DFT results

1. RuIrGeSi in No. 99: LAK ΔEf -0.24 eV/atom
2. Zn3SeTe2 in Imm2: MACE-MPA-0 (machine-learned potential) ΔEf -0.56 eV/atom
3. HfNiGe5 in P4/mmm: BLYP (remark: doubtful: it includes the strain energy of another functional's geometry) ΔEf 0.20 eV/atom
4. Cd5PbTe6 in C2/m: PW91 (remark: doubtful: it includes the strain energy of another functional's geometry) ΔEf -0.31 eV/atom